Q: What does r2SCAN meta-GGA give for tetragonal SrPt2Sb2 (I4/mmm)?
A: The imaginary part of the interband dielectric function at 3 eV is 9.0 and the imaginary part of the interband dielectric function at 5 eV is 7.3.

Task: estimate the r2SCAN meta-GGA result for tetragonal VCrMn (P4mm).
Answer: imaginary part of the interband dielectric function at 3 eV 22 and imaginary part of the interband dielectric function at 5 eV 11

Task: estimate the r2SCAN meta-GGA result for Sc2Rh (Fd-3m).
Answer: imaginary part of the interband dielectric function at 0.5 eV 66, imaginary part of the interband dielectric function at 0.75 eV 53, imaginary part of the interband dielectric function at 1 eV 52, imaginary part of the interband dielectric function at 1.25 eV 29, imaginary part of the interband dielectric function at 1.5 eV 25 and imaginary part of the interband dielectric function at 2 eV 23

Q: What does r2SCAN meta-GGA give for cubic BaRuGa3 (Pm-3m)?
A: The imaginary part of the interband dielectric function at 3 eV is 18 and the imaginary part of the interband dielectric function at 5 eV is 6.7.

Q: What does r2SCAN meta-GGA give for Ca2Rh4InSn3 (P-4m2)?
A: The imaginary part of the interband dielectric function at 0.5 eV is 90, the imaginary part of the interband dielectric function at 0.75 eV is 54, the imaginary part of the interband dielectric function at 1 eV is 34, the imaginary part of the interband dielectric function at 1.25 eV is 26, the imaginary part of the interband dielectric function at 1.5 eV is 21 and the imaginary part of the interband dielectric function at 2 eV is 13.

Task: estimate the r2SCAN meta-GGA result for orthorhombic Zr3P2 (Pnma).
Answer: imaginary part of the interband dielectric function at 0.5 eV 53, imaginary part of the interband dielectric function at 0.75 eV 41, imaginary part of the interband dielectric function at 1 eV 31, imaginary part of the interband dielectric function at 1.25 eV 28, imaginary part of the interband dielectric function at 1.5 eV 25 and imaginary part of the interband dielectric function at 2 eV 18

Task: estimate the r2SCAN meta-GGA result for rhombohedral Bi6SbO12 (R-3).
Answer: imaginary part of the interband dielectric function at 3 eV 0.55 and imaginary part of the interband dielectric function at 5 eV 6.7

Q: What does r2SCAN meta-GGA give for PtCu2Sn8 (C2/m)?
A: The imaginary part of the interband dielectric function at 3 eV is 13 and the imaginary part of the interband dielectric function at 5 eV is 5.5.